- MgCdZn<sub>2</sub>Te<sub>4</sub> in P3m1: PBEsol min. optical phonon freq. at Γ (imag. as negative) 24.47 cm⁻¹
- Au5Cu2 in C2/c: PET-OMAD-S (machine-learned potential) min. optical phonon freq. at Γ (imag. as negative) 41.58 cm⁻¹
- MoMn2Al in P4/mmm: PET-OMat-S (machine-learned potential) min. optical phonon freq. at Γ (imag. as negative) 139.1 cm⁻¹
- Sc<sub>3</sub>AsTe<sub>3</sub> in P2<sub>1</sub>/m: SevenNet-0 (machine-learned potential) min. optical phonon freq. at Γ (imag. as negative) 37.09 cm⁻¹